Formula, Symmetry, Case, Method, Remark, Electron affinity [eV]
In5P2As2Sb, No. 119, "(100) face, film 4.3 angstroms in thickness", GGA-PBE, -, 3.62
ordered SnS0.75Se0.25, No. 6, "2D sheet, 2 monolayers", LDA, doubtful, 3.85
InGaO3 (indium gallium oxide), No. 148, "(0001) face, film 14.1 angstroms in thickness", GGA-PBEsol, -, 4.45
orthorhombic ZnGeN2, No. 33, "(010) face, film 9.6 angstroms in thickness", GGA-PBEsol, -, 4.40
Si2CN4, No. 41, "(100) face, film 11.1 angstroms in thickness", optB88-vdW, -, 3.05
InGaPSb, R3m, "(11-20) surface, 6.3 Å film", GGA-PBEsol, -, 4.82
In2AlAs2Sb, No. 44, "(100) face, film 6.5 angstroms in thickness", HSE06+D3(BJ), -, 4.37
Cd2PCl, No. 156, "(11-20) face, film 4.3 angstroms in thickness", GGA-PBEsol, -, 3.77